With r²SCAN+rVV10, we obtain for BeAl₅C₂N₃ (space group R3m) a formation energy of -0.98 eV/atom.

With r²SCAN, we obtain for Mo₅IrB₆ (space group Amm2) (treated as non-magnetic) a formation energy of -0.41 eV/atom.

With GGA-PBEsol, we obtain for Ni3PdCd2Ga2 (space group P4/mmm) a formation energy of -0.33 eV/atom.

With r²SCAN, we obtain for CoAl(BO₃)₂ (space group P2/c) a formation energy of -2.42 eV/atom.